Relaxed structures from a DFT study of the aqueous equilibrium [Hg(CH3N5)(OH)(H2O)2]⁺ ⇌ [Hg(CH2N5)(OH)(H2O)2] + H⁺; ligand, in any protonation state: 5-aminotetrazolate

They can include metastable forms and fragments. Learned potentials proposed many of the starting structures.

A dissolved species (1 C, 3 H, 1 Hg, 5 N and 1 O atoms, singlet), relaxed in B3LYP-D4 in a continuum of water:
11
pbc="F F F"
Hg -0.057 0.486 1.824
N 1.287 -0.444 -1.312
C -0.057 -0.485 -1.13
N -0.708 -0.185 0.018
N -2.033 -0.415 -0.204
N -2.151 -0.831 -1.414
N -0.952 -0.891 -2.034
H 1.83 0.151 -0.691
H 1.607 -0.46 -2.277
O 0.554 1.056 3.624
H 0.682 2.019 3.597

A dissolved species (1 C, 5 H, 1 Hg, 5 N and 2 O atoms, singlet), relaxed in B3LYP-D4 in a continuum of water:
14
pbc="F F F"
Hg 0.601 -0.91 1.365
N -0.945 0.458 -1.495
C -1.562 0.592 -0.295
N -1.105 0.102 0.881
N -2.039 0.401 1.827
N -2.994 1.029 1.237
N -2.747 1.174 -0.083
H 0.063 0.286 -1.489
H -1.287 1.059 -2.239
O 2.173 -1.965 1.998
O 1.919 -0.139 -1
H 2.909 -1.76 1.399
H 2.452 -0.878 -1.332
H 2.563 0.551 -0.776

A dissolved species (1 C, 3 H, 1 Hg, 5 N and 1 O atoms, singlet), relaxed in B3LYP-D4 in a continuum of water:
11
pbc="F F F"
Hg 0.497 -1.529 0.98
N 0.39 0.793 -1.674
C -0.229 1.101 -0.505
N -0.861 2.245 -0.236
N -1.262 2.148 1.05
N -0.915 1.023 1.566
N -0.249 0.325 0.604
H 0.121 1.352 -2.479
H 0.559 -0.189 -1.874
O 1.304 -3.295 1.391
H 0.644 -3.976 1.178

A dissolved species with 12 outer waters (1 C, 29 H, 1 Hg, 5 N and 14 O atoms, singlet), relaxed in B3LYP-D4 in a continuum of water:
50
pbc="F F F"
Hg -0.267 -0.232 1.006
N -1.903 1.1 -1.907
C -2.443 1.297 -0.673
N -1.939 0.845 0.5
N -2.74 1.318 1.489
N -3.663 2.017 0.934
N -3.524 2.035 -0.404
H -1.424 0.203 -2.052
H -2.521 1.36 -2.688
O 1.238 -1.316 1.77
O 1.351 0.163 -1.129
H 2.055 -1.096 1.252
H 2.231 -0.02 -0.729
H 1.287 1.112 -1.38
O 1.075 -3.881 0.82
H 1.086 -2.983 1.235
H 0.303 -3.849 0.207
O -1.11 -3.595 -0.864
H -1.27 -4.34 -1.463
H -0.854 -2.842 -1.453
O 3.382 -3.496 -0.588
H 4.051 -4.108 -0.246
H 2.548 -3.719 -0.094
O 0.533 2.688 -1.864
H -0.347 2.261 -1.983
H 0.786 2.992 -2.748
O -5.256 3.165 -2.238
H -4.655 2.818 -1.523
H -5.155 4.128 -2.21
O 5.514 -0.074 1.863
H 6.161 -0.777 2.023
H 5.089 0.092 2.744
O -5.802 3.339 2.225
H -6.375 3.643 1.506
H -5.056 2.878 1.77
O -3.696 1.91 -4.137
H -4.294 2.436 -3.553
H -3.263 2.564 -4.706
O 4.252 0.475 4.222
H 3.389 -0.011 4.294
H 4.757 0.213 5.007
O 3.473 -0.864 0.22
H 3.598 -1.801 -0.063
H 4.247 -0.614 0.782
O -0.39 -1.435 -2.381
H -0.141 -1.618 -3.299
H 0.368 -0.929 -1.991
O 1.834 -0.793 4.33
H 1.888 -1.649 4.782
H 1.59 -1.011 3.388

A dissolved species with 12 outer waters (1 C, 27 H, 1 Hg, 5 N and 13 O atoms, singlet), relaxed in B3LYP-D4 in a continuum of water:
47
pbc="F F F"
Hg 0.781 -2.863 0.825
N 0.592 -0.041 -1.245
C -0.402 -0.235 -0.344
N -1.422 0.601 -0.109
N -2.107 0.065 0.915
N -1.572 -1.036 1.305
N -0.485 -1.26 0.533
H 0.413 0.657 -1.977
H 1.164 -0.849 -1.512
O 2.053 -4.423 0.913
H 1.96 -4.844 0.029
O -0.955 -3.192 3.071
H -1.465 -3.991 2.868
H -1.464 -2.46 2.666
O -0.947 3.267 -0.69
H -1.748 3.847 -0.665
H -1.264 2.353 -0.472
O -4.412 1.34 1.833
H -5.074 0.661 2.036
H -3.605 0.838 1.544
O 1.745 -4.969 -1.865
H 2.028 -4.033 -1.994
H 2.43 -5.499 -2.3
O 0.881 3.429 1.345
H 0.214 3.465 0.612
H 1.354 4.273 1.296
O 2.468 1.272 0.597
H 1.923 0.897 -0.126
H 1.939 2.042 0.916
O 4.175 -2.825 0.285
H 3.553 -3.546 0.569
H 5.059 -3.219 0.259
O 2.65 -1.138 1.979
H 2.567 -0.253 1.551
H 3.364 -1.587 1.483
O -3.212 4.821 -0.645
H -3.232 5.431 0.108
H -3.941 4.173 -0.469
O 2.534 -2.279 -1.907
H 3.228 -2.376 -1.214
H 3.007 -1.996 -2.705
O -5.186 2.982 -0.206
H -5.305 2.432 -0.994
H -4.921 2.351 0.512
O 0.051 2.257 -3.053
H -0.291 2.752 -2.27
H 0.875 2.706 -3.293

A dissolved species with 12 outer waters (1 C, 31 H, 1 Hg, 5 N and 15 O atoms, singlet), relaxed in B3LYP-D4 in a continuum of water:
53
pbc="F F F"
Hg 1.242 0.108 1.096
N -0.469 1.814 -1.514
C -0.627 2.245 -0.231
N -0.048 1.702 0.86
N -0.499 2.397 1.936
N -1.308 3.302 1.512
N -1.424 3.243 0.171
H 0.426 1.34 -1.692
H -0.735 2.501 -2.232
O 2.563 -1.329 1.588
O 2.006 0.313 -1.582
H 2.165 -2.184 1.309
H 2.048 -0.608 -1.88
H 2.949 0.601 -1.468
O -0.401 -1.649 -0.075
H 0.117 -2.477 -0.133
H -0.851 -1.472 -0.929
O -1.348 3.811 -3.536
H -1.912 4.298 -2.886
H -1.972 3.438 -4.177
O 1.21 -3.691 0.828
H 0.613 -3.855 1.601
H 1.619 -4.544 0.616
O -0.551 -3.885 2.919
H -0.139 -3.585 3.744
H -1.189 -3.167 2.675
O -1.985 -0.558 -2.032
H -2.078 -0.692 -2.987
H -1.546 0.321 -1.923
O -3.979 -0.942 -0.108
H -3.472 -1.391 0.603
H -3.326 -0.826 -0.834
O 5.048 -0.939 0.632
H 5.265 -1.734 0.096
H 4.132 -1.108 0.983
O -2.472 0.523 3.218
H -1.667 1.064 3.129
H -3.083 0.909 2.544
O 5.692 -3.168 -0.953
H 4.974 -3.375 -1.573
H 5.8 -3.978 -0.43
O -2.78 4.976 -1.492
H -2.503 5.881 -1.285
H -2.315 4.398 -0.824
O 4.549 1.097 -1.067
H 5.166 1.045 -1.812
H 4.81 0.353 -0.457
O -2.2 -1.916 1.925
H -2.223 -1.071 2.437
H -1.529 -1.771 1.211
O -4.1 1.477 1.175
H -4.089 0.645 0.638
H -3.574 2.113 0.665
